Simulation summary

compound  symmetry  functional  remark  result
K₂CdSiS₃Te  Cm  r²SCAN  doubtful  hole effective mass m_h* harmonically averaged over directions 1.083 m₀
Al5As3Se3  Pmm2  LDA  -  hole effective mass m_h* harmonically averaged over directions 0.797 m₀
InGaAl2Sb4  P-4m2  GGA-PBEsol  -  hole effective mass m_h* harmonically averaged over directions 0.086 m₀; Voigt–Reuss–Hill shear modulus 27.03 GPa; E_Hill 68.81 GPa; C11 92.01 GPa; C12 21.83 GPa
MgGePAs  I2₁2₁2₁  TASK  -  hole effective mass m_h* harmonically averaged over directions 0.317 m₀
ordered Sr₀.₈Ba₀.₂O  I4/mmm  optB88-vdW  -  hole effective mass m_h* harmonically averaged over directions 0.868 m₀
LuZnPO  R3̄m  r²SCAN+D3(BJ)  -  hole effective mass m_h* harmonically averaged over directions 0.357 m₀
KLiPdCl6  P312  mBEEF  -  hole effective mass m_h* harmonically averaged over directions 5.378 m₀
CaCdSn₃O₈  Cm  MGGAC  doubtful  hole effective mass m_h* harmonically averaged over directions 3.946 m₀
Pb4S3Se  R3m  r²SCAN  -  hole effective mass m_h* harmonically averaged over directions 0.767 m₀
Na₂Au₂SnPbO₄  C2  GGA-PBEsol  -  hole effective mass m_h* harmonically averaged over directions 0.498 m₀; Voigt–Reuss–Hill shear modulus 15.26 GPa; E_Hill 41.07 GPa; ν (Hill average) 0.346; polycrystalline longitudinal elastic wave velocity v_l 2.762 km s⁻¹
AlGaSSe₂  Cc  r²SCAN  -  hole effective mass m_h* harmonically averaged over directions 0.505 m₀; Γ-point frequency of the computational cell's topmost phonon branch 482.6 cm⁻¹; Ga₂SSe₂–Al₂SSe₂ mixing energy (I41md endmembers as reference) 2.879 meV atom⁻¹
RbBaSb  F4̄3m  r²SCAN  doubtful  hole effective mass m_h* harmonically averaged over directions 1.145 m₀
K₂BaMo₂O₈  R3̄m  r²SCAN+D3(BJ)-ATM  doubtful  hole effective mass m_h* harmonically averaged over directions 4.288 m₀
BiSnSbTe4  R3m  rVV10  doubtful: the gap is so narrow that the bands may be inverted  hole effective mass m_h* harmonically averaged over directions 0.075 m₀
Zn5SeTe4  R3m  r²SCAN  -  hole effective mass m_h* harmonically averaged over directions 0.247 m₀
CsZnP  P6̄m2  rMGGAC  doubtful  hole effective mass m_h* harmonically averaged over directions 0.310 m₀
CsLiGeF₆  P312  AK13  doubtful  hole effective mass m_h* harmonically averaged over directions 5.403 m₀
Rb₂NaP  P6₃/mmc  HLE17  -  hole effective mass m_h* harmonically averaged over directions 1.287 m₀
SrMg₂Hf₂O₇  I4/mmm  r²SCAN  -  hole effective mass m_h* harmonically averaged over directions 1.659 m₀
CdSn₂I₆  C2/m  r²SCAN+rVV10  -  hole effective mass m_h* harmonically averaged over directions 0.697 m₀
SrCaAuSb  F4̄3m  TASK  -  hole effective mass m_h* harmonically averaged over directions 0.149 m₀
gallium vanadate  I4₁/a  HISS  doubtful  hole effective mass m_h* harmonically averaged over directions 5.983 m₀
BaPbS2  Pm  r²SCAN  -  hole effective mass m_h* harmonically averaged over directions 0.497 m₀
Hf₂PtS₄Se₂  P3m1  vdW-DF3-opt1  -  hole effective mass m_h* harmonically averaged over directions 1.196 m₀